First-principles data

| crystal | space group | method | shear modulus [GPa] | Young's modulus [GPa] |
|---|---|---|---|---|
| ZrNi₄Zn | F4̄3m, #216 | r2SCAN | 78 | 205 |
| TiV₂Ge₂ | P4/mbm, #127 | r2SCAN | 97 | 245 |